Simulation summary

formula  symmetry  case  method  calculated band gap [eV]
lithium scandium selenide LiScSe2  P-3m1  -  WC  0.95
sodium manganese antimonide NaMnSb  P4/nmm  -1.5% axial strain in the [100] direction  PBEsol+DMFT  1.19